Q: What does HSE give for the (001) Ca3Ir2Zn3 surface [Cmcm] (7.4 Å film) (remark: doubtful: it includes the strain energy of another functional's geometry)?
A: The surface energy is 0.80 J m⁻².

Q: What does r2SCAN+D3(BJ)-ATM give for the (001) YCuS2 surface [P212121] (12.4 Å film)?
A: The surface energy is 0.76 J m⁻².

Q: What does r²SCAN give for the (010) SrAu2SiSe4 surface [I222] (19.3 Å film)?
A: The surface energy is 0.38 J m⁻².

Task: estimate the HSE result for the (10-10) surface of Ga2AlAs3 [P31m] (18.0 Å film).
Answer: surface energy 0.67 J m⁻²

Task: estimate the optB88-vdW result for the (110) Hf5TaFe4 surface [P4/mmm] (8.8 Å film) (remark: doubtful: it includes the strain energy of another functional's geometry).
Answer: surface energy 2.38 J m⁻²

Q: What does GGA-PBEsol give for the (101) surface of Ca4La2As3O2 [I4/mmm] (4.4 Å film)?
A: The surface energy is 0.78 J m⁻².

Task: estimate the GGA-PBEsol result for the (100) surface of WMoC2 [Imm2] (7.2 Å film).
Answer: surface energy 3.95 J m⁻²

Q: What does HSE give for the (010) surface of Pd4Cu3In2 [C2/m] (4.0 Å film) (remark: doubtful: it includes the strain energy of another functional's geometry)?
A: The surface energy is 1.29 J m⁻².

Q: What does MACE-MPA-0 (machine-learned potential) give for the (100) Si7C surface [I-42m] (7.8 Å film)?
A: The surface energy is 1.36 J m⁻².

Q: What does HSE give for the (100) Ga2AlSb3 surface [Cmc21] (13.0 Å film)?
A: The surface energy is 0.45 J m⁻².

Task: estimate the DFT-LDA result for the (110) surface of NbMnFeAl [F-43m] (10.4 Å film) (remark: doubtful: it includes the strain energy of another functional's geometry).
Answer: surface energy 2.76 J m⁻²

Task: estimate the HSE result for the (010) Ti6RuCu5 surface [Cmm2] (6.5 Å film) (remark: doubtful: it includes the strain energy of another functional's geometry).
Answer: surface energy 1.79 J m⁻²